DFT results

When a vacuum-separated Hf0.5Zr0.5O2 (100) slab containing 6 cation planes and constructed from the nonpolar orthorhombic structure (space group Pbcn) (Miller indices referred to a 4.9 × 5.7 × 5.2 Å cell, alternating Hf and Zr planes, 1 O each replaced by 2 F per surface per 30 Å² cell) is calculated with one-shot HSE06 on r²SCAN+rVV10 orbitals and geometries (remark: not checked against measurements; the k-mesh can miss a band edge), the two-surface average ionization energy (IE) is 9.37 eV, the electron affinity χ (two-surface average) is 3.07 eV and the calculated energy gap (counting any surface states) is 6.30 eV.

When a vacuum-separated HfO2 (011) slab containing 8 cation planes and constructed from the non-centrosymmetric orthorhombic structure (space group Pca2_1) (polar along c, both faces bare) is calculated with r²SCAN+rVV10 (remark: not checked against measurements; it may have no barrier to the lower form; only metastable; the k-mesh can miss a band edge), the ionization potential E_vac − E_VBM at the positively polarized surface is 4.42 eV, the ionization energy (IE) at the face with negative polarization charge is 6.48 eV, the P+ surface electron affinity is 1.75 eV, the EA (negative polar face) is 3.81 eV and the calculated energy gap (counting any surface states) is 2.67 eV.

We ran r²SCAN+rVV10 on a free-standing (101) film of 6 cation layers cut from rutile (P42/mnm) TiO2 (2×1 cell, with 1 × (O replaced by 2 Cl) on each face per 50 Å² cell) (remark: not checked against measurements; the k-mesh can miss a band edge) and found that its two-surface average ionization energy (IE) is 8.14 eV, its electron affinity χ (two-surface average) is 5.78 eV and its calculated energy gap (counting any surface states) is 2.37 eV.

We ran one-shot HSE06 on r²SCAN+rVV10 orbitals and geometries on a free-standing (0001) film of 4 cation layers cut from hexagonal (P-3m1) La2O3 (indexed on a 3.9 × 3.9 × 6.1 Å cell, 2×2 cell, with 5 HF taken up on each face per 53 Å² cell) (remark: not checked against measurements; the film left that phase as it relaxed, and what it became depends on the search; the phase may yet survive in DFT; sensitive to the arrangement of H; the k-mesh can miss a band edge) and found that its two-surface average ionization energy (IE) is 6.36 eV, its electron affinity χ (two-surface average) is 0.67 eV and its calculated energy gap (counting any surface states) is 5.69 eV.

When a freestanding ZrO2 membrane with (-111) faces and 6 cation layers, derived from the monoclinic P21/c polymorph (2 H2O per face per 44 Å² cell, with 2 La substituting Zr and 1 O vacancy in the same cell, dopants in the central layers) is calculated with r²SCAN+rVV10 (remark: not checked against measurements; sensitive to the arrangement of H; the k-mesh can miss a band edge), the IE (higher-E_vac face) is 6.72 eV, the ionization potential (IP) at the face with the lower vacuum level is 6.40 eV, the electron affinity χ on the side with the higher vacuum level is 2.98 eV, the electron affinity relative to the lower of the film's two vacuum levels is 2.67 eV and the calculated energy gap (counting any surface states) is 3.74 eV.